Pb2As2O7 (C2) by DFT (r2SCAN) => formation energy from the elements -1.39 eV per atom
Be2OS (I-42d), (103) surface by DFT (r2SCAN) => E_surf 0.74 J/m2
CsGaO2 (I-42d), face: (0 0 1) by r2SCAN+rVV10 => {001} Wulff area fraction 6 %
BaAuBi (P63/mmc), (11-24) surface plane by r2SCAN+rVV10 => E_surf 0.66 J/m2